Computed values

- ferroelectric orthorhombic HfO$_2$, defect pair of a Sc-for-Hf substitution and a F-for-O substitution (ScHf–FO), charge +1, spin 1/2, on the O site with 3 Hf at a mean 2.10 Å, about C1 symmetry, nucleus: O with 4 Hf at 2.14 to 2.24 Å, 2.69 Å from the atom with the most spin: DFT-HSE06 (remark: a lower, rearranged state exists; the electron may be partly the host's own) ¹⁷O A$_{iso}$ -3.51 MHz, ¹⁷O anisotropic HFCC A$_{aniso}$ (A∥ = A$_{iso}$ + 2A_aniso) -4.61 MHz, e²qQ/h for ¹⁷O -1.77 MHz, quadrupolar asymmetry parameter η$_Q$ 0.37, Voronoi atomic spin population ρ 0.023 electrons, atomic s spin population ρ$_s$ (PAW sphere) 0.001 electrons